With r2SCAN, we obtain for NiPd₃Ge₄ (Pm, #6) a mean distance from the Ni site to its 10 nearest neighbours of 2.653 Å.

With r2SCAN, we obtain for La₂Ni₂Au₃ (C2/m, #12) a mean distance from the Ni site to its 10 nearest neighbours of 2.856 Å.

With r2SCAN, we obtain for NiCuAl₄ (C2/m, #12) a mean distance from the Ni site to its 10 nearest neighbours of 2.642 Å.